Computed values

With ωB97M-V//r2SCAN+rVV10, we obtain for an inhibitor layer of FC6H4NH2 (bound by FC6H4NH2 + OH* → C6H5NF* + H2O) on OH-terminated amorphous Al2O3 (7.2 OH nm⁻²) (slab cell with a surface area of 1.11 nm²) (remark: r2SCAN+rVV10 missed its lab check on layers' densities and losses; one patch of a glass that a learned potential made; the slab has a lower form) a ΔE_rxn per added molecule, 0 → 0.9 nm⁻² of -0.03 eV, a ΔE_rxn per added molecule, 0.9 → 1.8 nm⁻² of -0.11 eV and a ΔE_rxn per added molecule, 1.8 → 2.7 nm⁻² of 0.11 eV.

Calculations on Ti-doped β-Ga2O3 (C2/m, 8.33% of Ga sites substituted, 3.2×10²¹ cm⁻³) (uncharged dopants in a regular array, each next to 6 oxygen atoms, r2SCAN lattice as before doping, SOC ignored) with TASK on r2SCAN geometries (remark: not checked against measurements) yield a mean energy of the lowest majority-spin Ti d level in the conduction band (above the valence band edge) of 5.06 eV, a bottom of the lowest majority-spin Ti d level in the conduction band (above the valence band edge) of 4.90 eV, a top of the lowest majority-spin Ti d level in the conduction band (above the valence band edge) of 5.25 eV, an occupancy of the lowest majority-spin Ti d resonance in the conduction band of 0.0 % and a share on Ti of the lowest majority-spin Ti d level in the conduction band of 87 %.

Calculations on gaseous RhH(CO)3 (name: tricarbonylhydridorhodium) with ωB97M-V//ωB97X-D3(BJ) yield a Rh 4d contribution to the hole orbital after ionisation without geometry relaxation of 80 %, a Rh 5s contribution to the hole orbital after ionisation without geometry relaxation of 14 % and a root-mean-square radius of the orbital emptied on vertical ionisation of 1.2 Å.

Calculations on an O atom (neighbours In at 2.11 Å (which has 5 O), In at 2.14 Å (5 O), In at 2.14 Å (5 O); 2.38 Å from the defect) at an O vacancy (charge +1; the missing O was bonded to 3 In and 1 Zn; nearest metals Zn at 1.8 Å, In at 2.1 Å, In at 2.2 Å, In at 2.8 Å and Zn at 3.0 Å) in amorphous mixed oxide of indium, gallium and zinc in the atomic proportions 5:1:3 with HSE06 on r2SCAN geometries (remark: a learned potential made the glass; it may ionize in a larger cell; this form is never the stable one in HSE06) yield an atomic s spin population ρs in the PAW sphere of 0.009 electrons and a p contribution to the atom's net spin in its projector augmented-wave (PAW) sphere of 0.030 electrons.

Calculations on the reaction Ti(NH3)Cl* → Ti(NH3)* + Cl* on N/Ti-terminated TiN(100) with rev-vdW-DF2 (remark: this method puts whole depositions too far uphill) yield a ΔEr (each adsorbed species calculated separately) of 1.15 eV.

Calculations on Cd on Si's site in diamond cubic Si (Fd-3m) (charge +1, spin 3/2, about Td symmetry, nucleus: Si with 4 Si at 2.35 to 2.36 Å, 9.73 Å from the atom with the most spin, mean of 12 alike) with DD-PBE0 on HSE06 geometries (remark: the isotropic part lacks core polarization) yield an isotropic hyperfine interaction with the ²⁹Si nucleus of -0.27 MHz and a ²⁹Si anisotropic HFCC A_aniso (A∥ = A_iso + 2A_aniso) of -0.51 MHz.

With transition-state theory on r2SCAN+rVV10, we obtain for pinacolborane adsorbed on bare Ru(0001) (1.01 nm² cell) an activation energy for molecular desorption from the Arrhenius equation at 250 °C of 0.62 eV, a log10 of the prefactor of molecular desorption in s⁻¹ at 250 °C of 16.0, a lg(k_des/s⁻¹), molecular desorption, T = 150 °C of 8.5, a lg(k_des/s⁻¹), molecular desorption, T = 250 °C of 10.0, a lg(k_des/s⁻¹), molecular desorption, T = 350 °C of 10.9 and a lg(k_des/s⁻¹), molecular desorption, T = 450 °C of 11.6.

Calculations on Li2RhGa (#216) (monocrystalline, zero surface specularity, mean over crystallographic orientations) with RPBE + a Boltzmann size-effect model (remark: not checked against measurements; its bulk resistivity comes from a calculation that missed its lab check) yield an electrical resistivity as a 5 nm thin film at 295 K of 17.9 μΩ·cm, an electrical resistivity as a 10 nm thin film at 295 K of 13.4 μΩ·cm, an electrical resistivity as a 20 nm thin film at 295 K of 11.0 μΩ·cm and an electrical resistivity as a 50 nm thin film at 295 K of 9.51 μΩ·cm.

Calculations on the gas-phase reaction Si(OiPr)4 → Si(OiPr)3 + OiPr with a collision-limit estimate on ωB97M(2)//PBE0-D3(BJ) (remark: not checked against measurements) yield an upper-limit estimate of log10(k∞ / s⁻¹) at T = 200 °C of -37.8, an upper-limit estimate of log10(k∞ / s⁻¹) at T = 300 °C of -27.4 and an upper-limit estimate of log10(k∞ / s⁻¹) at T = 400 °C of -20.1.

With r2SCAN+rVV10, we obtain for TiO2 (anatase) with mixed substitutional and interstitial Mg doping (1 in place of Ti and 1 interstitial per 16 f.u.) (zero-stress geometry, most favorable configuration found, SG Pmm2) (remark: not checked against measurements) a maximum titanium offset with respect to its site in the ideal structure of 0.10 Å and a maximum oxygen offset with respect to its site in the ideal structure of 0.34 Å.

With LDA, we obtain for wurtzite AlN with Ca on 8.33% of the cation sites and Si on 8.33% of the cation sites ((0001) film at -3% biaxial strain, one quasi-random Al40Ca4Si4N48 cell) (remark: the same calculation in r2SCAN+rVV10 missed its lab check) an electronic dielectric constant in the basal plane of 4.61 and an electronic contribution-only relative permittivity ε∞,33, 3 ∥ c of 4.88.

Calculations on an inhibitor layer of aniline (bound by aniline → C6H6N* + H*, opening a bond of the surface) on amorphous SiO2 with 4.1 Si-CH3 per nm² (1.45 nm² cell) with HSE06-D3(BJ)//r2SCAN+rVV10 (remark: r2SCAN+rVV10 missed its lab check on layers' densities and losses; one patch of a glass that a learned potential made; sensitive to the site; the slab may have a lower form; this layer may not form) yield a ΔE_rxn per added molecule, 0 → 0.7 nm⁻² of -1.39 eV, a ΔE_rxn per added molecule, 0.7 → 1.4 nm⁻² of -0.74 eV, a ΔE_rxn per added molecule, 1.4 → 2.1 nm⁻² of -0.67 eV, a ΔE_rxn per added molecule, 2.1 → 2.8 nm⁻² of -0.11 eV and a ΔE_rxn per added molecule, 2.8 → 3.4 nm⁻² of 0.56 eV.